Calculated properties

- the Σ41 (910)[001] symmetric tilt grain boundary in fcc Rh: DFT (PBEsol) (remark: not checked against measurements) interfacial work of separation 4.28 J m-2
- face-centred cubic Ir(111) / H / face-centred cubic Ir(111) stack with H at 12.1 × 10¹⁴ cm⁻², from bottom to top, no twist between close-packed directions, aligned leads: RPBE (remark: the same calculation in r2SCAN missed its lab check; an idealized interface) W_sep,min 2.83 J m-2
- Σ5 (310)[001] symmetric tilt grain boundary in rutile TiO2: DFT (PBEsol) (remark: not checked against measurements; may depend on the cell's size) interfacial work of separation 0.74 J m-2
- (211) twin boundary in rutile SnO2: DFT (PBEsol) (remark: not checked against measurements) interfacial work of separation 2.34 J m-2
- the (121) twin boundary in MnP-type NiSi: RPBE (remark: not checked against measurements) interfacial work of separation 2.40 J m-2
- Σ3 (111) twin boundary in B20 CoSi: r2SCAN meta-GGA (remark: not checked against measurements; r2SCAN probably overstates its magnetism) interfacial work of separation 3.26 J m-2
- Σ55 (9-52)[11-2] symmetric tilt grain boundary in fcc Al: r2SCAN meta-GGA (remark: not checked against measurements) interfacial work of separation 1.62 J m-2
- Σ53 (950)[001] symmetric tilt grain boundary in bcc Ta: r2SCAN meta-GGA (remark: not checked against measurements; may depend on the cell's size) interfacial work of separation 3.94 J m-2
- Σ41 (910)[001] symmetric tilt grain boundary in bcc W: RPBE (remark: not checked against measurements; may depend on the cell's size) interfacial work of separation 5.72 J m-2
- Σ29 (730)[001] symmetric tilt grain boundary in bcc Fe: r2SCAN meta-GGA (remark: not checked against measurements; r2SCAN probably overstates its magnetism) interfacial work of separation 3.49 J m-2
- the Σ13 (510)[001] symmetric tilt grain boundary in C11b MoSi2: RPBE (remark: not checked against measurements) interfacial work of separation 3.40 J m-2
- Σ65 (11 3 0)[001] symmetric tilt grain boundary in bcc Mo: r2SCAN meta-GGA (remark: not checked against measurements) interfacial work of separation 4.64 J m-2
- (211)-oriented twin boundary within monoclinic HfO2: r2SCAN meta-GGA (remark: not checked against measurements; may depend on the cell's size) interfacial work of separation 2.12 J m-2
- the Σ3 (11-1)/(-1-15)[1-10] asymmetric tilt grain boundary in CsCl-type RuAl: RPBE (remark: not checked against measurements) interfacial work of separation 3.76 J m-2
- (-121)-oriented twin boundary within monoclinic ZrO2: DFT (PBEsol) (remark: not checked against measurements; a lower structure may exist) interfacial work of separation 1.68 J m-2
- L1_2 Al3Sc(111)/Si/L1_2 Al3Sc(111) junction with 8.1 Si atoms/nm², listed from the bottom up, close-packed rows parallel, the two leads twinned: r2SCAN meta-GGA (remark: this method missed its lab check; an idealized interface; the parted faces rebuild) W_sep,min 2.34 J m-2
- (10-13) twin boundary of MoP in its WC-type structure: RPBE (remark: not checked against measurements) interfacial work of separation 2.86 J m-2
- Σ83 (735)[11-2] symmetric tilt grain boundary in fluorite NiSi2: r2SCAN meta-GGA (remark: not checked against measurements) interfacial work of separation 1.72 J m-2
- the Σ49 (853)[-111] symmetric tilt grain boundary in diamond-cubic Si: r2SCAN meta-GGA (remark: not checked against measurements; a lower structure may exist; may not be converged; the cut leaves faces that lie above the crystal's plain ones; may depend on the cell's size) interfacial work of separation 2.55 J m-2
- Σ3 (111)[1-10] symmetric tilt grain boundary in rock-salt MgO: r2SCAN meta-GGA (remark: not checked against measurements) interfacial work of separation 4.37 J m-2
- the (22-49)[1-100] symmetric tilt grain boundary in hcp Ru: RPBE (remark: not checked against measurements) interfacial work of separation 3.95 J m-2
- fcc Cu Σ17 [1-10](334) symmetric tilt GB: r2SCAN meta-GGA (remark: not checked against measurements; a lower structure may exist; may depend on the cell's size) interfacial work of separation 2.83 J m-2
- Σ5 (310)[001] symmetric tilt grain boundary in bcc Nb: r2SCAN meta-GGA (remark: not checked against measurements) interfacial work of separation 3.65 J m-2
- the Σ11 (332)[1-10] symmetric tilt grain boundary in fcc Au: DFT (PBEsol) (remark: not checked against measurements) interfacial work of separation 1.70 J m-2
- Σ77 (645)[11-2] symmetric tilt grain boundary in CsCl-type RhAl: r2SCAN meta-GGA (remark: not checked against measurements) interfacial work of separation 3.12 J m-2
- the Σ13 (31-40)[0001] symmetric tilt grain boundary in hcp Os: DFT (PBEsol) (remark: not checked against measurements) interfacial work of separation 6.31 J m-2
- Σ19 [1-10] symmetric tilt boundary on (331) planes in face-centered cubic Ag: DFT (PBEsol) (remark: not checked against measurements) interfacial work of separation 1.74 J m-2
- C54 TiSi2(001) / 15.4 O atoms per nm² / bcc Mo(110) junction, order: bottom to top, matched surface cells: 4:11, maximum strain: 2%, rotation of close-packed rows from the preceding crystal's: 13°, axis convention: a < b < c: RPBE (remark: the same calculation in r2SCAN missed its lab check; an idealized interface; the parted faces rebuild; a lower structure may exist) W_sep,min 0.35 J m-2
- Σ59 (7-13)[11-2] symmetric tilt grain boundary in CsCl-type NiAl: DFT (PBEsol) (remark: not checked against measurements) interfacial work of separation 3.63 J m-2
- bcc Mo(110) / 29 O atoms per nm² / hcp Ru(0001) junction, written bottom/top, 14:15 surface unit cells matched, mismatch strain up to 1.4%, each crystal twisted by 11° from the previous one (close-packed rows): DFT (PBEsol) (remark: the same calculation in r2SCAN missed its lab check; an idealized interface; the parted faces rebuild; a lower structure may exist) W_sep,min 0.64 J m-2
- the (10-15)[1-210] symmetric tilt grain boundary in hcp Hf: r2SCAN meta-GGA (remark: not checked against measurements; may depend on the cell's size) interfacial work of separation 3.12 J m-2
- Σ11 (332)[1-10] symmetric tilt grain boundary in rock-salt ZrN: RPBE (remark: not checked against measurements; a lower structure may exist; the cut leaves faces that lie above the crystal's plain ones) interfacial work of separation 3.02 J m-2